Compound & Symmetry & Case & Functional & Remark & Result \\
\hline
clean (2×2) adatom-reconstructed Si(111) surface, with rest atoms, after uptake of 11.7 Br atoms/nm² & - & removal of one surface atom as SiBr4(g), surface area of 1.53 nm² per cell & HSE06//r2SCAN+rVV10 & not checked against measurements; a rebuilt layer, which a real surface needn't reach; an upper bound; this coverage is unstable against its neighbours, or a lower structure was missed & minimum removal energy over the sites sampled, any ligands coming from the surface -0.13 eV \\
Zn-Hf co-doped wurtzite AlN with 16.7% Zn and 16.7% Hf on the cation sites & - & (0001) film, +3% biaxial strain, Al32Zn8Hf8N48 SQS cell, homogeneous polarization switching via the h-BN-like structure & HSE06 on r2SCAN+rVV10 geometries & - & calculated band-gap energy (at the transition state) 1.93 eV \\
amorphous In-Ga-Zn-O (In:Ga:Zn = 1:1:4) & - & Zn atom (bonded to 4 O; 3.72 Å from the defect) at an O vacancy holding one H (charge -1; as H on metal; the missing O was bonded to 2 Ga and 2 Zn; nearest metals Zn at 1.3 Å, Ga at 1.9 Å, Ga at 2.4 Å, Zn at 2.5 Å and Zn at 2.9 Å) & r²SCAN & not checked against measurements; a learned potential made the glass; metals trap two of the electrons, and in HSE06 such forms are almost never as stable as charge +1; without the cell's charged background, about 0.2 eV higher per unit of positive charge; with the core hole its sign may differ & initial-state chemical shift of the Zn 1s binding energy from its mean in the defect-free film 0.28 eV; initial-state ΔBE(Zn 1s) vs. the same atom without the defect 0.22 eV \\
amorphous In-Ga-Zn-O (In:Ga:Zn = 10:1:1) & - & In atom (bonded to 6 O at 2.07 to 2.39 Å), non-defective cell, melt-quench realization 7 & HSE06 on r2SCAN geometries & such values missed their lab check, which had only other elements; a learned potential made the glass & ¹¹⁵In NQCC (C_Q) 274 MHz \\
BAs (F-43m) with 3.12% of the As atoms replaced by Te (1.1×10²¹ cm⁻³) & - & periodically repeated neutral dopants, lattice constants fixed at the undoped r2SCAN values, no SOC & HSE06 on r2SCAN geometries & not checked against measurements & penetration of the Fermi level into the conduction band 0.301 eV \\
cubic trinickel silicide & Pm-3m & magnesium diffusing by the vacancy mechanism, substituting for Ni, as a complex with a vacant Ni site & RPBE on r2SCAN geometries & the same calculation in r2SCAN missed its lab check; an upper bound & Ea for diffusion at constant cv 0.78 eV \\
Ge diffusing along the (10-12)[1-210] STGB of hcp Ru & - & - & r²SCAN & this method missed its lab check & Em of the Ge–vacancy complex on Ru sites, ∥ [1-210] 2.27 eV; Em of the Ge–vacancy complex on Ru sites, ∥ [10-1-1] 2.78 eV; Ge interstitial(cy) migration barrier along [1-210] 0.94 eV \\
O3/α-quartz SiO2(10-10) with 7.6 vicinal Si–OH groups per nm² & - & molecular adsorbate, areal density 0.76 nm⁻² & r2SCAN+rVV10 & - & total Bader charge summed over the adsorbate atoms, net of nuclear charge -0.03 e; adsorbate-induced shift of the vacuum level -0.14 eV \\
GaP & F-43m & S on P's site at the P core of the Lomer edge dislocation, Burgers vector 1/2⟨110⟩, line along ⟨110⟩, glide plane (001), core structure: 5/7 ring, one defect per 15.4 Å of line & r²SCAN & the crystal between the cell's cores is strongly sheared & dNN(S), bulk, q = +1 2.45 Å; Löwdin partial charge of S in the bulk for the +1 charge state -0.10 e \\
4H-carborundum & P6_3mc & O_i–Be_Si, 4H polytype, charge 0, Cs symmetry, atom: the defect's O, with 1 Be and 2 C as neighbours & r²SCAN & - & single-atom spring constant k_max along the stiffest direction with all other atoms clamped 34.7 eV/Å²; self-force constant along the middle principal axis with the rest of the lattice frozen 13.4 eV/Å²; lowest eigenvalue of the single-atom Hessian (all other atoms frozen) 4.39 eV/Å² \\
Sn-doped polar orthorhombic HfO2 (Pca2₁) with Sn on 6.25% of cation sites & - & (111) film biaxially strained by 0%, one Hf30Sn2O64 SQS, P reversal in 32 f.u., lowest path found, path unconstrained & r2SCAN+rVV10 & not checked against measurements & polarisation switching barrier 55.3 meV per formula unit \\
m-zirconium oxide & - & Cl_O, on O bonded to 3 Zr at 2.09 Å on average, magnetization 0 μB per cell at charge +1 and 1 μB per cell at charge 0 & DD-r2SCAN & from an extrapolated curve; such values missed their lab check & Franck–Condon relaxation energy in charge state 0 after a vertical transition from charge state +1 0.67 eV; Huang–Rhys factor S for relaxation in charge state 0 from the geometry of charge state +1 14 \\
wurtzite aluminium nitride & - & O_N–B_Al, charge 0, spin 1/2, about Cs symmetry, nucleus: Al with 4 N at 1.88 to 1.94 Å, 3.25 Å from the atom with the most spin & HSE06 & - & ²⁷Al quadrupolar coupling constant -2.38 MHz; EFG asymmetry parameter η 0.70; Voronoi atomic spin population ρ 0.021 electrons; s-projected spin magnetization within the atom's PAW sphere 0.008 electrons; site-projected net spin of p character (PAW sphere) 0.008 electrons; integrated d spin density inside the atomic PAW sphere 0.001 electrons \\
single Ar atom inserted into amorphous Ta36Si14N50 & - & in one cell, at the highest saddle of the easiest endless path, with nearby atoms N 2.44, N 2.45, Ta 2.48, Ta 2.55, Si 2.59, N 2.63, Si 2.67, N 2.74, N 2.76, Ta 2.95, Ta 3.01 Å away, without zero-point energy & r²SCAN & not checked against measurements; one hop may have a higher saddle; for H in metallic glasses such barriers are mostly above the measured ones; a learned potential made the glass & permeation activation energy E_perm per argon atom, from the gas phase 7.79 eV; activation energy for diffusion 4.58 eV \\
cubic ordered Mg0.75Cd0.25Te & P-43m & Ir_Cd, alloy with ordered site occupancies & DD-RSH-CAM & - & lowest stable net charge -1 e \\
fluorite calcium difluoride & - & V_Ca, net spin moment: 0 μB for charge 0, 1 μB for charge -1 & DD-r2SCAN & a lower electronic state was found; one vibration describes it poorly; such barriers missed their lab check, and real ones can be far lower & classical hole trapping barrier from configuration-coordinate potential energy curves, defect charge -1 before capture 0.14 eV; Eb (Marcus), hole capture, q = -1 0.17 eV \\
[CuBr(H2O)4]+ + Br- = [CuBr2(H2O)3] + H2O (aqueous) & - & - & PBE0-D3(BJ)/SMD//B3LYP-D4 with no outer waters & the same calculation in ωB97M-V/SMD missed its lab check; the method's mean absolute error on like measurements is 10.0 log units & log K for binding at 25 °C 7.1 \\
ScCp3 adsorbed on Al/Sc-terminated Al3Sc(111) precovered with 10.3 Sc per nm² & - & in-plane cell area 2.03 nm² & rev-vdW-DF2 & an adsorbed state may be short-lived; it may split as it lands & shortest scandium-scandium bond from adsorbate to surface 3.00 Å; d(C_ads–Sc_surf), shortest 2.21 Å; d(H_ads–Sc_surf), shortest 2.06 Å; largest Sc-C bond length inside the adsorbate 2.49 Å; maximum C–C bond distance in the adsorbate 1.56 Å; largest Sc-H bond length inside the adsorbate 2.10 Å \\
amorphous In-Ga oxide (In:Ga = 2:1) & - & In atom (with a share of the trapped electrons; neighbours O at 2.11, 2.12, 2.24 and 2.39 Å; nearest metal Ga at 2.65 Å; 3.33 Å from the defect) at interstitial H (charge -1; as a hydroxyl; nearest metals In at 2.4 Å, Ga at 2.4 Å, In at 2.6 Å, In at 2.6 Å and In at 3.1 Å) & r2SCAN ΔSCF & not checked against measurements; a learned potential made the glass; metals trap two of the electrons, and in HSE06 such forms are almost never as stable as charge +1; includes a lasting rearrangement of the glass; without the cell's charged background, about 0.2 eV higher per unit of positive charge & In 3d XPS binding energy shift vs. the mean over In atoms in the defect-free film -0.44 eV \\
amorphous In-Ga-O with In:Ga = 1:2 & - & In atom (neighbours O at 2.19, 2.21, 2.22, 2.24, 2.26 and 2.45 Å; nearest metal Ga at 3.10 Å; 7.64 Å from the defect) at an O vacancy holding one H (charge 0; as H on metal; the missing O was bonded to 4 In; nearest metals In at 2.0 Å, In at 2.3 Å, In at 2.4 Å, Ga at 3.4 Å and Ga at 3.6 Å) & HSE06 on r2SCAN geometries & a learned potential made the glass; it may ionize in a larger cell; this form is never the stable one in HSE06 & s-projected atomic spin population (PAW sphere) 0.008 electrons; spin-up minus spin-down p occupancy of the atom's PAW sphere 0.001 electrons; on-site d spin population (PAW sphere) 0.000 electrons \\
amorphous Ga-Zn-O with Ga:Zn = 1:1 & - & O atom (neighbours Ga at 1.91 Å (which has 5 O), Zn at 1.98 Å (4 O), Zn at 2.00 Å (5 O), Zn at 2.02 Å (4 O)), non-defective cell, melt-quench realization 8, spectrum broadened by 1 eV, photon energies calibrated using the experimental ZnO peak & LAK with a full core hole on r2SCAN geometries & such values missed their lab check; a learned potential made the glass & O K-edge XANES onset energy at σ = 0.25 Mb 532.21 eV; O K-edge absorption centroid position in the 528–548 eV window 538.83 eV; O K-edge XANES peak energy (peak 1 of 4) 535.7 eV; photon energy of O K-edge absorption peak 2 of 4 537.4 eV; O K-edge absorption peak energy (3rd of 4 peaks) 541.5 eV; energy of the 4th of 4 peaks in the oxygen K-edge X-ray absorption spectrum 544.7 eV \\
polar Pca2₁ phase of ZrO2 with 6.25 cat.% La and compensating vacancies on 1.56% of O sites & - & polar-phase (111) in-plane lattice, ε∥ = +3%, this phase in its lowest-energy epitaxial orientation, single quasirandom Zr30La2O63 supercell & r2SCAN+rVV10 & - & mean atomic charge of La from Bader analysis 2.15 e; mean atomic charge of Zr from Bader analysis 2.68 e; mean atomic charge of O from Bader analysis -1.35 e \\
Pd2Al3 & P-3m1 & O at a vacancy of Pd near Pd on Al's site, replacing one 2d Al atom & PBEsol + defect scattering theory & not checked against measurements & Tr(Δρ0)/(3c) (c → 0) 28.1 μΩ cm per at.% \\
amorphous In-Ga-O with In:Ga = 1:1 & - & O atom (bonded to 2 In and 2 Ga; 3.87 Å from the defect) at interstitial H (charge +1; as a hydroxyl; nearest metals Ga at 2.4 Å, Ga at 2.4 Å, In at 2.8 Å, In at 2.9 Å and Ga at 3.0 Å) & r²SCAN & not checked against measurements; a learned potential made the glass; includes a lasting rearrangement of the glass; without the cell's charged background, about 0.2 eV higher per unit of positive charge; with the core hole its sign may differ & initial-state chemical shift of the O 1s binding energy from its mean in the defect-free film 0.51 eV; initial-state ΔBE(O 1s) vs. the same atom without the defect 0.01 eV \\
cubic wolfram & Im-3m & random substitution of tungsten by niobium, N_defects/N_sites = 25.0/100 & PBEsol & - & minimum Nb–Nb nearest-neighbor distance 2.73 Å; shortest Nb–W distance 2.69 Å; minimum W–W nearest-neighbor distance 2.68 Å \\
reaction Al(CH3CH(CH2)CH3)3* → Al(CH3CH(CH2)CH3)2* + CH3CH(CH2)CH3* on Al/Cu-terminated η2-CuAl(001) (axes b < c < a) & - & - & rev-vdW-DF2 & - & stretched Al-C bond length in the TS geometry (bond breaking) 2.63 Å; transition-state imaginary-mode wavenumber with immobile slab atoms, sign dropped 91 cm-1; Bader charge on the adsorbate in the transition state (net) -0.37 e; zero-point vibrational energy correction to the forward reaction barrier -0.02 eV \\
SiH2CH3* on acac-precovered NiSi(111) (mixed Ni–Si termination, 1.9 acac ligands/nm²) & - & 1.54 nm² cell, acac: acetylacetonate & rev-vdW-DF2 & - & q_Bader(ads) -0.04 e; ΔΦ_ads -0.16 eV; highest harmonic vibrational frequency of the adsorbate 3019 cm-1 \\
gaseous PH2(hmds) & - & name: (bis(trimethylsilyl)amino)phosphine & ωB97M-V without VV10//ωB97X-D3(BJ) & - & total dipole moment 1.01 D \\
regular O atom near the interface of Al2O3 on cation-terminated In0.5Ga0.5As(001) & - & 0.5 Å into the amorphous Al2O3 from interface 1, the upper cation-terminated (001) face of In0.5Ga0.5As against Al2O3, total charge +1, reaction: H in a bond of the channel → H on the interface's O & r²SCAN & one path at one site in one model; the bonds that change differ from those named; the products have a lower arrangement; only H's modes are counted; not checked against measurements & zero-point energy contribution to the forward reaction barrier for hydrogen (¹H) -0.078 eV; zero-point energy correction to the forward activation energy, with deuterium -0.055 eV; zero-point energy correction to the reverse barrier for hydrogen -0.169 eV; ΔZPE of the reverse barrier with deuterium -0.119 eV; zero-point energy contribution to ΔE of reaction, with hydrogen 0.091 eV; ΔZPE of reaction for D 0.064 eV \\
ScF3(100) (6-fold coordinated site) & - & ligand transfer F* + AlCl(CH3)2 → Cl* + AlF(CH3)2, which hands Cl to a top Sc atom (originally bonded to 6 F), surface area of 1.62 nm² per cell & HSE06-D3(BJ)//r2SCAN+rVV10 & r2SCAN+rVV10 missed its lab check on barriers; a higher saddle may lie on the way; a lower path may exist & Ea from the adsorbed state 0.67 eV; relative energy of the transition state, with the separated reactants as zero -1.57 eV; Ea,rev (from the adsorbed products) 1.01 eV; overall barrier height with desorption, max(Ej − Ei) for state j after state i 2.48 eV \\
[Pd(C2HO4)(H2O)3]⁺ dissolved in water & - & square planar, singlet, ligand bound by 1 carboxyl O, protonated at carboxyl O; ligand, in any protonation state: oxalate & B3LYP-D4/C-PCM with 12 explicit outer waters & - & average distance from palladium to the coordinated carboxyl oxygen 1.994 Å; average Pd–Ow bond distance 2.047 Å; number of H-bonds donated by the solute to the outer waters 6; total number of HBs accepted from the outer solvating waters 3 \\
near-interfacial N_i defect in a SiO2/Si3N4 stack & - & d = 3.1 Å into a-Si3N4 (interface 1), coordination 1 N + 2 Si for charge +1 and 3 Si for charge -3 & r²SCAN & one site in one model; a metastable level in HSE06; the same calculation in HSE06 missed its lab check & Fermi level above the amorphous Si3N4 VBM at which charge states -1 and -2 have equal formation energy 2.45 eV; Fermi level above the amorphous Si3N4 VBM at which charge states -2 and -3 have equal formation energy 2.54 eV \\